Compound; Space group; Method; Result
intermetallic MnCo4Al5; P4/mmm; optPBE-vdW; total magnetic moment per atom 0.17 μB per atom
Hg2SiTe4; I-42m; SG4; bulk modulus 24 GPa